At the PW91 level, B<sub>4</sub>PN<sub>3</sub> in P-43m (remark: doubtful: it includes the strain energy of another functional's geometry) shows a ΔE<sub>mix</sub> vs. F-43m BN and F-43m BP of 471.4 meV/atom.